Computed values

We ran r2SCAN+rVV10 on Sb2O2S (P21/m) and found that its shortest Sb–O distance is 1.99 Å and its shortest Sb–S distance is 2.44 Å. We ran r2SCAN+rVV10 on Ba2AuP (R3m) and found that its calculated band gap Eg is 0.90 eV. When C8H10BLiO10 (P-1) is calculated with r2SCAN+rVV10, the stiffness coefficient c11 is 33.4 GPa, the stiffness coefficient c12 is 7.9 GPa, the stiffness coefficient c13 is 6.5 GPa, the stiffness coefficient c22 is 17.2 GPa, the stiffness coefficient c23 is 6.4 GPa and the stiffness coefficient c33 is 23.5 GPa. When K2CdUS4 (P2/m) is calculated with r2SCAN+rVV10 shifted to the HSE06 gap, the n(0) is 2.16, the optical permittivity ε_opt is 4.66, the index of refraction n for 589 nm light is 2.26, the double refraction at long wavelengths is 0.191, the 589 nm birefringence is 0.276 and the direct absorption onset at α = 1 μm⁻¹ is 2.86 eV. We ran r2SCAN+rVV10 on C6H2ClLi2N9 (P1) and found that its effective hole mass 21° away from the [11−1] direction is 3.0 m₀, its effective hole mass 6° away from the [1−11] direction is 6.7 m₀ and its effective hole mass 4° away from the [011] direction is 27 m₀. When Hf4ZrGa (C2/m) is calculated with DFT-r2SCAN, the hyperbolic window width is 0.00 eV and the average interband dielectric loss factor ε″ over the 800–2500 nm band is 50. When BaPr2Ti3O10 (Cmcm) is calculated with DFT-r2SCAN, the ΔE(VB1–VB2) is 0.02 eV. We ran DFT-r2SCAN on CuP3O9 (Cc) and found that its stiffness coefficient c46 is 3.8 GPa. We ran DFT-r2SCAN on Ni2SnP (Pnma) and found that its electron occupation of the 3p subshell per phosphorus atom is 3.7 and its occupied P 3p band center relative to the Fermi level is -4.85 eV. When RbGa(SeO4)2 (P-3) is calculated with r2SCAN shifted to the HSE06 gap, the n(0) is 1.68, the optical permittivity ε_opt is 2.82, the index of refraction n for 589 nm light is 1.70, the double refraction at long wavelengths is 0.008, the 589 nm birefringence is 0.009 and the Vd is 51. When Ti6SiAs2 (P-62m) is calculated with DFT-r2SCAN, the ε2 at 0.5 eV excluding the intraband (Drude) term is 45, the ε2 at 0.75 eV excluding the intraband (Drude) term is 44, the ε2 at 1 eV excluding the intraband (Drude) term is 40, the ε2 at 1.25 eV excluding the intraband (Drude) term is 42, the ε2 at 1.5 eV excluding the intraband (Drude) term is 43 and the ε2 at 2 eV excluding the intraband (Drude) term is 19. When C5H12ClGaO (P21/c) is calculated with r2SCAN+rVV10, the effective mass of electrons at an angle of 13° to the crystallographic a axis is 0.51 m₀ and the electron effective mass perpendicular to that direction is 0.59 m₀. When Ba2AgAu4Ga3 (P-4m2) is calculated with DFT-r2SCAN, the atomic volume is 23.3 Å3/atom. We ran DFT-r2SCAN on CaPt4In (F-43m) and found that its rigidity modulus is 51.9 GPa, its E is 140 GPa, its lateral contraction ratio ν is 0.35, its mass density is 14.2 g/cc, its bulk modulus −V(∂P/∂V) is 158 GPa and its universal elastic anisotropy (AU) is 0.31. When TaNb6Mo2 (C2/m) is calculated with DFT-r2SCAN, the ρλ along the worst axis is 9.28 ×10⁻¹⁶ Ω m². We ran DFT-r2SCAN on Zr2Au2Ga3 (Cmcm) and found that its real permittivity ε′ at 633 nm is 3.4 and its ε2 at 633 nm is 28.